Computed values

HfTa3Rh4 in Cm, -0.8% biaxial strain in the (001) plane / GGA-PBEsol (remark: without LO-TO splitting) / top optical phonon 216 cm⁻¹
ordered Cs0.5Li0.5I in P4/nmm, tetragonal, [001] axis strained uniaxially by +3% / r2SCAN meta-GGA (remark: without LO-TO splitting) / top optical phonon 305 cm⁻¹
IrPSe in P2_13, cubic / PET-OMat-S (machine-learned potential) (remark: without LO-TO splitting) / top optical phonon 414 cm⁻¹
LaPdMnGe2 in I-4m2, tetragonal / GGA-PBEsol (remark: without LO-TO splitting) / top optical phonon 233 cm⁻¹
C2H2O4 in P21/c, at 1 GPa / MACE-MPA-0+D3(BJ) (machine-learned potential) (remark: doubtful: it relaxed to a cell whose proportions differ from the given one's by over 8%; without LO-TO splitting) / top optical phonon 2520 cm⁻¹
InGa3N3As in P3m1, trigonal / PET-OMat-S (machine-learned potential) (remark: without LO-TO splitting) / top optical phonon 584 cm⁻¹
Ta2V2CN3 in P3m1, trigonal / MACE-MPA-0 (machine-learned potential) (remark: without LO-TO splitting) / top optical phonon 509 cm⁻¹
Ta2SiC in Imm2, on the lattice of W2SiC / r2SCAN meta-GGA (remark: without LO-TO splitting) / top optical phonon 598 cm⁻¹
GeV3C3Sn in Amm2, orthorhombic / GGA-PBEsol (remark: without LO-TO splitting) / top optical phonon 662 cm⁻¹
Fe2RuCd3 in P4/mmm, tetragonal / r2SCAN meta-GGA (remark: without LO-TO splitting) / top optical phonon 198 cm⁻¹
ScAlB2N4 in Pm / SevenNet-0 (machine-learned potential) (remark: without LO-TO splitting) / top optical phonon 980 cm⁻¹
Rb2SeI4 in I4/mmm, tetragonal / optB88-vdW (remark: without LO-TO splitting) / top optical phonon 140 cm⁻¹
Ge13C in I-4m2, tetragonal, (001) plane strained biaxially by +2%, remaining dimensions unchanged / r2SCAN meta-GGA (remark: without LO-TO splitting) / top optical phonon 443 cm⁻¹
lead disulfide in Pnnm, orthorhombic / optB88-vdW (remark: without LO-TO splitting) / top optical phonon 454 cm⁻¹
GdSnN in P4/nmm, tetragonal, under 1 GPa pressure / MACE-MPA-0 (machine-learned potential) (remark: without LO-TO splitting) / top optical phonon 489 cm⁻¹
Zr4AlN3 in Pm-3m, cubic / GGA-PBEsol (remark: without LO-TO splitting) / top optical phonon 550 cm⁻¹